Computed values

| Formula | Symmetry | Case | Method | Remark | Result |
|---|---|---|---|---|---|
| cubic (zinc blende) AlN with 6.25 cation% substitutional Ca and compensating N vacancies (2.08% of N sites) | - | stress-free, Al45Ca3N47 SQS supercell, one configuration | PBEsol | not checked against measurements | unit-cell parameter a 4.425 angstrom |
| CuAl2 | I4/mcm | F–vacancy complex (F(i)–V(Al)) | RPBE | not checked against measurements | defect formation energy relative to the lowest-energy F site at the Cu-rich limit where a native defect becomes spontaneous 0.36 eV; defect formation energy relative to the lowest-energy F site at the Al-rich limit where a native defect becomes spontaneous 0.74 eV; ΔEf relative to the most stable F site (midpoint chemical potentials) 0.55 eV |
| In-Zn-O in the amorphous phase (In:Zn at. ratio 2:1) | - | O atom (bonded to 1 In and 3 Zn; to 2 In and 2 Zn without the defect; 3.23 Å from the defect) at interstitial H (charge -1; as H on metal; nearest metals Zn at 1.7 Å, In at 1.9 Å, Zn at 2.8 Å, Zn at 3.0 Å and Zn at 3.4 Å) | LAK on r²SCAN geometries | such values missed their lab check; a learned potential made the glass; usually not the lowest form at this charge; includes a lasting rearrangement of the glass; the sign means little, as η is near 1 | ¹⁷O quadrupolar coupling constant C_Q 1.89 MHz |
| α-cristobalite SiO2(101) with a single-silanol density of 4.9 nm⁻² | - | reaction In-O-H* + GaMe3 → In-O-GaMe2* + CH4 (next cycle's ligand exchange; following O-H* + InMe3 → O-InMe2* + CH4 and then O-InMe2* + H2O → O-InMe(OH)* + CH4 and then O-InMe(OH)* + H2O → O-In(OH)2* + CH4; the grafted In is bonded to one O and one OH of the surface), periodic cell with a 1.63 nm² cross section | r²SCAN+rVV10 | the saddle covers only a later part of the step; the starting surface has a lower form | zero-point correction to the activation barrier (from the start of the path) -0.14 eV; zero-point energy of the transition state relative to that of the isolated reactants -0.05 eV |
| clean Cu(111) | - | O atom (bonded to C and Ti, and to Cu of the surface; one of 3 alike) of intact adsorbed Ti(OiPr)4, surface concentration Γ = 0.67 nm⁻² | RPBE ΔSCF on r²SCAN+rVV10 geometries | its lab check passed, but had no case like this | O 1s binding energy (referenced to the Fermi level, calibrated to one measured line) 531.60 eV |
| vacuum-separated HfO2 (001) slab containing 6 cation planes and constructed from the antipolar orthorhombic structure (space group Pbca) | - | indexing cell 10.0 Å × 5.2 Å × 5.0 Å, O-to-NH substitution density of 2 per 52 Å² per side | one-shot HSE06 on r²SCAN+rVV10 orbitals and geometries | not checked against measurements; the bare film is only metastable | reaction energy ΔE per replacement of O with NH on the pristine film, consuming NH3 and releasing H2O (negative if favourable) 0.578 eV |
| diamond cubic Si | - | Zn–F complex (Zn(Si)–F(i)), total magnetic moment 1 μB for q = 0 and 0 μB for q = -1 | HISS + one-dimensional multiphonon theory with HSE06 coupling | from an extrapolated curve; other routes probably dominate; such values missed their lab check badly, and real capture can be far faster | σn (direct multiphonon, 300 K, q = 0) 6.4e-19 cm²; direct multiphonon hole capture cross-section at 300 K, charge state -1 1.6e-16 cm² |
| rock-salt MgO | - | Ga–vacancy complex (Ga(Mg)–V(Mg)), charge 0, spin 1/2, about Cs symmetry, nucleus: O with 5 Mg at 2.00 to 2.06 Å, 3.05 Å from the atom with the most spin, mean of 2 alike | r²SCAN on HSE06 geometries | HSE06, which gave the structure, may spread the hole too far | ¹⁷O NQCC 0.97 MHz; net unpaired spin inside the atomic Voronoi polyhedron 0.058 electrons |
| Cl loss from Si2Cl6* to give SiCl2SiCl3* and Cl* on the Si-terminated (10-12) facet of NbSi2 already carrying 5.2 I adatoms per nm² | - | simulation cell of 1.53 nm² in the surface plane | harmonic transition-state theory on rev-vdW-DF2 | this method missed its lab check on clean surfaces' barriers; DFT didn't follow the whole path; may be too fast, as any rise to the separated fragments isn't counted | log₁₀ of the forward rate constant kf (s⁻¹) at 200 °C -0.3; log₁₀ of the forward rate constant kf (s⁻¹) at 300 °C 1.8; log₁₀ of the forward rate constant kf (s⁻¹) at 400 °C 3.3; log10 of the reactive sticking coefficient at 300 °C, neglecting site blocking by the layer -10.5 |
| surface reaction Al(CH3)2ClI* + ZrI3* → Zr(CH3)I3* + Al(CH3)ClI* on Al-terminated D0_23-ZrAl3(110) | - | - | r²SCAN+rVV10//rev-vdW-DF2 | the same calculation in rev-vdW-DF2 missed its lab check; the barrier may be too low, as DFT didn't follow the whole path | barrier height from the separately adsorbed reactants 0.97 eV |
| hydroxylated anatase TiO2(001), with 4.7 terminal OH per nm² | - | surface O atom (bonded to 2 Ti, and to Hf of the adsorbate; 1.0 Å below the adsorbate-free surface's top heavy atom; one of 2 alike) beside intact adsorbed Hf(NMe2)4, coverage 0.78 per nm² | r²SCAN on r²SCAN+rVV10 geometries | the real surface's full reconstruction is left out; at best metastable, as a reacted form is lower | ground-state Bader charge of O -1.23 e; atoms-in-molecules (AIM) charge on O with the core vacancy present and its charge counted -0.79 e; difference between the highest and lowest initial-state O 1s shifts of like atoms 0.23 eV |
| reaction Ir(hfac)(CO)2(g) + 1/2 BH3(g) → Ir(s) + 1/2 BH2OC(CF3)(CHC(CF3)(O))(g) + 1/2 Hhfac(g) + 2 CO(g) | - | Hhfac: hexafluoroacetylacetone (enol), hfac: hexafluoroacetylacetonate | optB88-vdW//rev-vdW-DF2 | this method missed its lab check, putting depositions too far uphill | reaction energy (electronic) 0.41 eV; Gibbs free energy of reaction at 200 °C and 1 bar partial pressure of each gas -0.72 eV; Gibbs free energy of reaction at 300 °C and 1 bar partial pressure of each gas -0.94 eV; Gibbs free energy of reaction at 400 °C and 1 bar partial pressure of each gas -1.16 eV |